First-principles data

Hf2ZrS6 [#12], 2D form, 1L by PBE+D3(BJ) => formation energy from the elements -1.6 eV per atom
Rb3PtO2 [#136], (100) surface, 9.7 Å slab by SevenNet-0+D3(BJ) (machine-learned potential) => surface energy σ 0.4 J m⁻²
In4GaAlSb6 [#6], neutral Sb-on-In antisite defect (site 4 of 4), 24-atom supercell, referenced to the pure elements by PW91 (remark: doubtful: it includes the strain energy of another functional's geometry) => formation enthalpy 1.4 eV
NbWCN [P3m1] by DFT (PBE) => volume per atom 11 Å³ per atom
ordered NiSi0.5Ge0.5 [#26] by DFT (PBE) => volume per atom 13 Å³ per atom
In2Te5 [#87] by PET-OMat-S (machine-learned potential) => elastic stiffness coefficient c44 16.23 GPa, max. Γ phonon freq. (computed cell) 178.7 cm⁻¹, Poisson's ratio (Voigt–Reuss–Hill average) 0.138, longitudinal acoustic velocity (polycrystalline average) 2.470 km/s, polycrystalline shear wave velocity 1.601 km/s, Debye temperature from elastic constants 157.0 K
ordered InTe0.5Se0.5 [#156], 2D form, 3-layer-thick film by r2SCAN meta-GGA (remark: doubtful) => CBM depth below vacuum 4.5 eV
TaNbC [P2/m], Cl substituting for C (next to 2 Nb and 4 Ta), under +1% of biaxial strain in the (001) plane ({10-10} on the underlying hexagonal axes), 12.5% Cl by DFT (PBEsol) => lattice constant a 4.981 angstrom, length of lattice vector b 3.133 angstrom, unit-cell parameter c 5.426 angstrom, average of the 6 shortest interatomic distances from the doping site 2.361 angstrom, change in cell volume per atom 1.744 %
L10 PdPt, (101) surface, 13.5 Å slab by r2SCAN+D3(BJ)-ATM => electron work function 5.5 eV
W2Mo2Te3SSe4 [#6] by optB88-vdW (remark: doubtful: it includes the strain energy of another functional's geometry) => E_mix (ref. WMoS2Se2 and WMoTe2Se2, both Pm) 13.09 meV atom⁻¹
TiSnS4, film, in (110) orientation,, film thickness ~8 Å, plane indexed on the ordered lattice by r2SCAN meta-GGA => calculated bandgap energy 0.9 eV
MgPt2In3 [#160], neutral B interstitial defect, 24-atom supercell, referenced to the pure elements by r2SCAN meta-GGA (remark: doubtful: it includes the strain energy of another functional's geometry) => formation enthalpy 2.1 eV
PtNiGe2 [#14], (010) surface, 5.9 Å slab by DFT (PBEsol) => average nearest-neighbour interatomic distance 2.372 angstrom, separation of the film's two opposite outermost atomic planes 4.824 angstrom, minimum interatomic distance 2.325 angstrom
MgHg2Te3 [I-4m2], (100) surface, 6.9 Å film by SevenNet-l3i5 (machine-learned potential) => surface energy σ 0.2 J m⁻²
Si9C8N [#160], large pair separation by PET-MAD-S 1.6 (machine-learned potential) => pair interaction energy (negative = attractive) 0.737 eV
Ga5Al3Se6S2 [#156], neutral vacancy on the Al sublattice (site 1 of 3), cell size N_atoms = 48 by PBE+D3(BJ) => average displacement of first-nearest-neighbor atoms away from the defect site 0.031 angstrom, displacement d_max of the most displaced host atom 0.767 angstrom